Computed values

| formula | method | remark | result |
|---|---|---|---|
| amorphous La66Mg18Hf11Zr5 oxide | r²SCAN+rVV10 | a learned potential made the glass | density 6.296 g/cm³; Young's modulus 95.7 GPa; mean coordination of the cations 6.27; mean bond length 2.356 Å; formation energy -3.57 eV/atom |
| Ge22As7Te71 glass (at.%) | r²SCAN+rVV10 | a learned potential made the glass | density 5.339 g/cm³; Young's modulus 18.6 GPa; mean coordination 2.59; mean bond length 2.679 Å; formation energy 0.0804 eV/atom |
| non-crystalline Ni54Zr19Si27 (at.%) | r2SCAN meta-GGA | a learned potential made the glass | density 7.147 g/cm³; mean coordination 11.8; mean bond length 2.637 Å; formation energy -0.550 eV/atom |
| non-crystalline W64Mo36 (at.%) | r2SCAN meta-GGA | a learned potential made the glass | density 15.45 g/cm³; mean coordination 12.9; mean bond length 2.889 Å; formation energy 0.407 eV/atom |
| Nb2O5–ZrO2–TeO2 glass (9.3 mol% Nb2O5, 18.6 mol% ZrO2, 72.1 mol% TeO2) | r²SCAN+rVV10 | a learned potential made the glass | density 5.223 g/cm³; Young's modulus 54.4 GPa; mean coordination of the cations 4.63; mean bond length 1.992 Å; formation energy -1.86 eV/atom |
| Ta2O5–ZrO2 glass (47.1 mol% Ta2O5, 52.9 mol% ZrO2) | r²SCAN+rVV10 | a learned potential made the glass | density 7.010 g/cm³; Young's modulus 102 GPa; mean coordination of the cations 5.99; mean bond length 2.024 Å; formation energy -3.23 eV/atom |
| SiO2–Al2O3–GeO2 glass (58.8 mol% SiO2, 17.6 mol% Al2O3, 23.5 mol% GeO2) | r²SCAN+rVV10 | a learned potential made the glass | density 2.729 g/cm³; Young's modulus 70.2 GPa; mean coordination of the cations 4.06; mean bond length 1.692 Å; formation energy -2.74 eV/atom |
| In20Ge17Te63 glass (at.%) | r²SCAN+rVV10 | a learned potential made the glass | density 5.653 g/cm³; Young's modulus 24.9 GPa; mean coordination 3.03; mean bond length 2.801 Å; formation energy -0.132 eV/atom |
| Ge12As24Se64 glass (at.%) | a learned potential | - | density 4.110 g/cm³; number density 32.05 atoms/nm³; mean coordination 2.487 |
| Ta2O5–Nb2O5–HfO2 glass (49.1 mol% Ta2O5, 36.1 mol% Nb2O5, 14.8 mol% HfO2) | r²SCAN+rVV10 | a learned potential made the glass | density 6.034 g/cm³; Young's modulus 81.7 GPa; mean coordination of the cations 5.61; mean bond length 1.967 Å; formation energy -3.00 eV/atom |
| amorphous Zr77P23 | r2SCAN meta-GGA | a learned potential made the glass | density 6.235 g/cm³; mean coordination 11.9; mean bond length 3.087 Å; formation energy -0.659 eV/atom |
| Ge18Sb29Te53 glass (at.%) | r²SCAN+rVV10 | a learned potential made the glass | density 5.730 g/cm³; Young's modulus 22.8 GPa; mean coordination 2.82; mean bond length 2.827 Å; formation energy 0.0301 eV/atom |
| amorphous Ga63Zn32Sn5 oxide | r²SCAN+rVV10 | a learned potential made the glass | density 5.315 g/cm³; Young's modulus 101 GPa; mean coordination of the cations 4.49; mean bond length 1.929 Å; formation energy -1.86 eV/atom |
| Al0.62B0.2Si0.18O0.64N0.64 glass | r²SCAN+rVV10 | a learned potential made the glass | density 2.829 g/cm³; Young's modulus 170 GPa; mean coordination of the cations 3.96; mean bond length 1.759 Å; formation energy -2.04 eV/atom |
| amorphous Ge15Te59Se26 | r²SCAN+rVV10 | a learned potential made the glass | density 5.153 g/cm³; Young's modulus 17.3 GPa; mean coordination 2.37; mean bond length 2.618 Å; formation energy 0.00712 eV/atom |
| non-crystalline Ni64W13Si23 (at.%) | r2SCAN meta-GGA | a learned potential made the glass | density 9.793 g/cm³; mean coordination 12.1; mean bond length 2.525 Å; formation energy -0.220 eV/atom |
| amorphous Ta23Nb5Te72 oxide | r²SCAN+rVV10 | a learned potential made the glass | density 5.990 g/cm³; Young's modulus 57.6 GPa; mean coordination of the cations 4.52; mean bond length 1.965 Å; formation energy -1.69 eV/atom |
| Ge6As10Te76Se8 glass (at.%) | r²SCAN+rVV10 | a learned potential made the glass | density 5.462 g/cm³; Young's modulus 19.2 GPa; mean coordination 2.38; mean bond length 2.723 Å; formation energy 0.0892 eV/atom |
| non-crystalline Zr64Ni29W7 (at.%) | r2SCAN meta-GGA | a learned potential made the glass | density 7.774 g/cm³; mean coordination 12.4; mean bond length 3.001 Å; formation energy -0.113 eV/atom |
| Ge44Sb14Te31Se11 glass (at.%) | r²SCAN+rVV10 | a learned potential made the glass | density 5.467 g/cm³; Young's modulus 31.8 GPa; mean coordination 3.09; mean bond length 2.655 Å; formation energy 0.0447 eV/atom |
| Si0.63Al0.37O0.83N0.65 glass | r²SCAN+rVV10 | a learned potential made the glass | density 2.859 g/cm³; Young's modulus 147 GPa; mean coordination of the cations 4.07; mean bond length 1.745 Å; formation energy -2.11 eV/atom |
| Al2O3–SiO2–K2O glass (38 mol% Al2O3, 54 mol% SiO2, 8 mol% K2O) | r²SCAN+rVV10 | a learned potential made the glass | density 2.543 g/cm³; Young's modulus 81.4 GPa; mean coordination of the cations 4.45; mean bond length 1.926 Å; formation energy -3.05 eV/atom |
| amorphous Ti61Ta39 oxide | r²SCAN+rVV10 | a learned potential made the glass | density 5.712 g/cm³; Young's modulus 107 GPa; mean coordination of the cations 5.69; mean bond length 1.952 Å; formation energy -3.17 eV/atom |
| ZnO–SnO2–Ga2O3 glass (62.2 mol% ZnO, 26.7 mol% SnO2, 11.1 mol% Ga2O3) | r²SCAN+rVV10 | a learned potential made the glass | density 5.809 g/cm³; Young's modulus 107 GPa; mean coordination of the cations 4.72; mean bond length 1.994 Å; formation energy -1.71 eV/atom |